DFT results

| compound | symmetry | method | result | experimental value |
|---|---|---|---|---|
| WS₂ containing 10^18.4 Ta atoms/cm³, grown at 650 °C and anion richness 0.3 (0 = anion-poor, 1 = anion-rich) | - | VASP (PBEsol) | log10 of the holes per cm³ 17.86; supersaturation -0.998 eV | - |
| ZrCuSi2 | P4/nmm | r²SCAN | net moment 0.00 μB per atom | - |
| NaNO2 | Imm2 | r²SCAN+rVV10 | energy of formation -0.98 eV per atom | formation enthalpy -359.4 kJ/mol (298 K) |
| Mn3Ni4Sb3 | P3m1 | r²SCAN | volume 15.8 Å³ per atom | - |